Computed values

## Co in Fm-3m, Be on Co's site
PBEsol results
local moment of the impurity atom: -0.1 μ_B
defect-induced change in total magnetic moment: -2.4 μ_B